Calculated properties

r2SCAN+rVV10 predicts that Ir2WTe6 (space group Cm) (remark: the magnetic order is undecided) has a net spin moment of 0.00 μ_B/atom.
DFT-r2SCAN predicts that CsMnIrH6 (space group P21/c) has a net spin moment of 0.00 μ_B/atom.
r2SCAN+U gives Ni2HfO5 (space group R32) a net spin moment of 0.00 μ_B/atom.
r2SCAN+U gives CrRuSbO6 (space group P42nm) a net spin moment of 0.11 μ_B/atom.
DFT-r2SCAN gives BaCa2O3 (space group P3) a net spin moment of 0.00 μ_B/atom.
DFT-r2SCAN gives CaMn3O4 (space group P63mc) a net spin moment of 0.00 μ_B/atom.
DFT-r2SCAN predicts that CoNi2B (space group Pnma) has a net spin moment of 0.48 μ_B/atom.
r2SCAN+rVV10 gives Ba5Bi2O2 (space group P4/mmm) a net spin moment of 0.00 μ_B/atom.
DFT-r2SCAN gives ZrNbSi2 (space group P-6m2) a net spin moment of 0.00 μ_B/atom.
r2SCAN+rVV10 predicts that ErY3Cu4Ge4 (space group P63mc) (remark: 4f moments left out) has a net spin moment of 0.00 μ_B/atom.
r2SCAN+U gives orthorhombic LiFeO2 (space group Pmmn) a net spin moment of 0.00 μ_B/atom.
DFT-r2SCAN predicts that Zr2TiN4 (space group Cmc21) has a net spin moment of 0.00 μ_B/atom.
r2SCAN+U predicts that FeScRuO5 (space group Pmc21) (remark: the magnetic order is undecided) has a net spin moment of 0.00 μ_B/atom.
DFT-r2SCAN predicts that Li2Nb3O3 (space group R-3m) has a net spin moment of 0.00 μ_B/atom.
r2SCAN+U gives Ni2TiSiO6 (space group P21/c) a net spin moment of 0.00 μ_B/atom.
DFT-r2SCAN gives Co3C (space group Pnma) a net spin moment of 0.98 μ_B/atom.
r2SCAN+rVV10 predicts that ZrZnBi2 (space group P2/m) has a net spin moment of 0.00 μ_B/atom.
r2SCAN+rVV10 predicts that Sc2SbTe3 (space group Cm) has a net spin moment of 0.00 μ_B/atom.
DFT-r2SCAN predicts that Zn3Be2O5 (space group P21) has a net spin moment of 0.00 μ_B/atom.
r2SCAN+U predicts that Sr2V2O5 (space group Ama2) (remark: the magnetic order is undecided) has a net spin moment of 0.22 μ_B/atom.
DFT-r2SCAN predicts that Ti6Nb3Mn12AlSn2 (space group P-3m1) (remark: the magnetic order is undecided) has a net spin moment of 0.54 μ_B/atom.
DFT-r2SCAN predicts that BaTi5Al3 (space group P4/nmm) (remark: the magnetic order is undecided) has a net spin moment of 0.01 μ_B/atom.
r2SCAN+U gives Cu3(BO3)2 (space group C2/m) a net spin moment of 0.00 μ_B/atom.
DFT-r2SCAN gives TaRu7 (space group P-6m2) a net spin moment of 0.00 μ_B/atom.
r2SCAN+U gives Fe4O7 (space group C2/c) a net spin moment of 0.00 μ_B/atom.
r2SCAN+rVV10 gives Y2PtSe5 (space group P-3m1) a net spin moment of 0.00 μ_B/atom.
r2SCAN+rVV10 predicts that LaTiAs2 (space group Pbcm) (remark: the magnetic order is undecided) has a net spin moment of 0.00 μ_B/atom.
DFT-r2SCAN gives InThMo2N5 (space group P-1) a net spin moment of 0.00 μ_B/atom.
r2SCAN+rVV10 gives FeNi2Bi (space group C2/m) a net spin moment of 1.07 μ_B/atom.
DFT-r2SCAN gives SrNbWTe5 (space group P1) (remark: the magnetic order is undecided) a net spin moment of 0.00 μ_B/atom.
r2SCAN+U gives InTiO3 (space group P-31m) a net spin moment of 0.00 μ_B/atom.
vdW-DF3-opt2 predicts that hexagonal Bi2Ge2Te5 (space group P-3m1) has a net spin moment of 0.00 μ_B/atom.